Simulation summary

Task: estimate the rev-vdW-DF2 result for the surface reaction (CH$_{3}$)$_{3}$CN(ads) + O(ads) → CH$_{3}$C(CH$_{2}$)(CH$_{3}$)N(ads) + OH(ads) on Mo(110) (remark: this method missed its lab check).
Answer: E$_{a}$ relative to separately adsorbed reactants 1.57 eV

Task: estimate the RPBE//rev-vdW-DF2 result for the reaction Rh(C2H4)2(Cp)* + O* → Rh(cyclo[CCHCHCHCH])(C2H4)2* + OH* on Rh(111).
Answer: E$_{a}$ relative to separately adsorbed reactants 1.25 eV

Q: What does RPBE//rev-vdW-DF2 give for the reaction Ru(C2H5)Cp(CO)2* + O* → Ru(CH3CH)Cp(CO)2* + OH* on Ru(0001) precovered with 7.5 O per nm² (surface cell area 1.59 nm²) (remark: an adsorbed state may be short-lived)?
A: The E$_{a}$ relative to separately adsorbed reactants is 1.36 eV.